{"formula": "HfSn3O8", "sg": "Cm", "case": "Sn-site In (site 1 of 3), 1 out of 9", "xc": "HSE", "substitution energy [eV]": 2.55}
{"formula": "Fe3Ir", "sg": "Fm-3m", "case": "Fe-site Mn (next to 8 Fe), 1 out of 24", "xc": "r²SCAN", "substitution energy [eV]": 0.29}
{"formula": "Mn2Ni5Si", "sg": "Pbam", "case": "Mn-site Fe, 1 out of 8", "xc": "PET-OMat-S (machine-learned potential)", "substitution energy [eV]": 0.34}
{"formula": "Cd2Zn2Se3Te", "sg": "C2", "case": "Te-site As, 1 out of 4", "xc": "r2SCAN+rVV10", "substitution energy [eV]": 1.62}
{"formula": "Zr2Pt2SSe7", "sg": "P3m1", "case": "Sb substituting for Se (site 3 of 7), 1 in 21", "xc": "r2SCAN+D3(BJ)", "substitution energy [eV]": 2.64}
{"formula": "BiSbAs2", "sg": "R3m", "case": "Sb-site Ge, 1 out of 7", "xc": "HSE06+D3(BJ)", "substitution energy [eV]": -0.01}
{"formula": "YScAu2Ge2", "sg": "P3m1", "case": "Au-site Ag (7-fold site), 1 out of 8", "xc": "rev-vdW-DF2", "remark": "doubtful: it includes the strain energy of another functional's geometry", "substitution energy [eV]": 0.71}
{"formula": "Pd6CuBi", "sg": "P4/mmm", "case": "Bi-site Pb, 1 out of 4", "xc": "GGA-PBEsol", "substitution energy [eV]": 0.11}